Task: estimate the LAK on r²SCAN geometries result for R3m-phase InGaZnO$_{4}$ doped on the Zn site at V/(V + Zn) = 11.1 at.% (1.4×10²¹ V atoms/cm³) (crystal with Ga and Zn in separate layers, periodic array of neutral dopants, at the undoped r2SCAN lattice, no spin-orbit coupling) (remark: not checked against measurements).
Answer: fraction of the conduction band edge state on vanadium 0.6 % and spin splitting at the bottom of the conduction band (E$_{minority}$ − E$_{majority}$) 0.013 eV